When N₂H₄* dissociation to 2 NH₂* on the Ir(111) surface covered with 2.9 CH₂CHCH₂ per nm² (lateral cell area: 1.03 nm²) is calculated with harmonic transition-state theory on r²SCAN+rVV10//rev-vdW-DF2 (remark: the same calculation in rev-vdW-DF2 missed its lab check on clean surfaces' barriers; the layer rearranges into a higher form than its reference, and a lower one may exist; any barrier to entering the layer is left out), the log10(sr) at 300 °C, with sr the reactive sticking coefficient without blocking by the layer is 0.0.
When the dissociation of adsorbed HCOOH to adsorbed HCO and OH on the Mo(110) surface with CH₂CHCHCH₂ preadsorbed at a coverage of 1.8 nm⁻² (lateral cell area: 1.12 nm²) is calculated with harmonic transition-state theory on r²SCAN+rVV10//rev-vdW-DF2 (remark: the same calculation in rev-vdW-DF2 missed its lab check on clean surfaces' barriers; the layer has a lower arrangement that the search missed; any barrier to entering the layer is left out), the log10(sr) at 300 °C, with sr the reactive sticking coefficient without blocking by the layer is 0.0.
We ran harmonic transition-state theory on RPBE//rev-vdW-DF2 on the dissociation of adsorbed Ru(CO)₅ to adsorbed Ru(CO)₄ and CO on the Ru(0001) surface with NH preadsorbed at a coverage of 7.5 nm⁻² (lateral cell area: 1.59 nm²) (remark: the layer has a lower arrangement that the search missed; any barrier to entering the layer is left out; may be too fast, as any rise to the separated fragments isn't counted) and found that its log10(sr) at 300 °C, with sr the reactive sticking coefficient without blocking by the layer is 0.0.
When the reaction (CH3)2NNH2* → CH3N(CH2)NH2* + H* on Rh(111) precovered with 9.9 CO per nm² (1.01 nm² cell) is calculated with harmonic transition-state theory on RPBE//rev-vdW-DF2 (remark: the layer rearranges into a higher form than its reference, and a lower one may exist; any barrier to entering the layer is left out; may be too fast, as any rise to the separated fragments isn't counted), the log10(sr) at 300 °C, with sr the reactive sticking coefficient without blocking by the layer is -17.5.